| compound | case | functional | remark | result |
|---|---|---|---|---|
| adsorbed RuOF$_4$ on Ru(0001) with preadsorbed CO at 7.9 per nm² | A = 1.02 nm² | optB88-vdW//rev-vdW-DF2 | the same calculation in rev-vdW-DF2 missed its lab check on clean surfaces | adsorption energy E$_{ads}$ (negative = bound) -3.87 eV; ΔΔE_ads vs. clean surface (positive = weaker binding) 0.82 eV |
| NiCp(NO) adsorbed on Ni-terminated δ-Ni2Si(100) (axes b < a < c) precovered with 2.9 N(CH3)2 per nm² | A = 1.05 nm² | r²SCAN+rVV10//rev-vdW-DF2 | the same calculation in rev-vdW-DF2 missed its lab check on clean surfaces; the layer rearranges into a higher form than its reference, and a lower one may exist; an adsorbate's ring lies on the surface, and has nearly left its metal | adsorption energy E$_{ads}$ (negative = bound) -2.50 eV; ΔΔE_ads vs. clean surface (positive = weaker binding) 0.77 eV |
| Hf(OEt)4 adsorbed on hydroxylated anatase TiO2(001), with 4.7 terminal OH per nm² | non-dissociative adsorption, θ = 0.39 nm⁻² | rev-vdW-DF2//r²SCAN+rVV10 | not checked against measurements; the real surface's reconstruction is left out; counts from the monomer, though the vapour can be largely dimers | adsorption energy (negative if bound) -2.22 eV |
| BH$_3$_ad on the molybdenum (110) facet already bearing Cp ligands at a surface density of 2.3 nm⁻² | A = 1.75 nm² | rev-vdW-DF2 | this method missed its lab check on clean surfaces | adsorption energy E$_{ads}$ (negative = bound) -3.16 eV |
| OH adsorbed on hydroxylated monoclinic ZrO2(-111), with 2.3 terminal OH, 2.3 bridging OH and 2.3 H2O per nm² | non-dissociative adsorption, θ = 0.75 nm⁻² | HSE06-D3//r²SCAN+rVV10 | not checked against measurements | adsorption energy (negative if bound) -1.15 eV |
| CH$_3$CH$_2$I on Cl/Rh(111) at an Cl precoverage of 6.0 atoms/nm² | A = 1.01 nm² | RPBE//rev-vdW-DF2 | the same calculation in rev-vdW-DF2 missed its lab check on clean surfaces | adsorption energy E$_{ads}$ (negative = bound) 0.04 eV; ΔΔE_ads vs. clean surface (positive = weaker binding) 0.35 eV |
| H$_2$O$_2$ adsorbed on Si(110)-(1×1)-H with monolayer H termination of the top Si atoms | non-dissociative adsorption, θ = 0.80 nm⁻² | rev-vdW-DF2//r²SCAN+rVV10 | not checked against measurements; at best metastable, as a reacted form is lower in r2SCAN+rVV10 | adsorption energy (negative if bound) -0.19 eV |
| SiCl$_2$F$_2$ on a NiSi(010) surface terminated by both Ni and Si atoms (indexed with b < a < c) | - | r²SCAN+rVV10//rev-vdW-DF2 | the same calculation in rev-vdW-DF2 missed its lab check | adsorption energy E$_{ads}$ (negative = bound) -0.38 eV; reaction energy of formation from gaseous HF, SiH$_4$, HCl and H$_2$ -4.80 eV |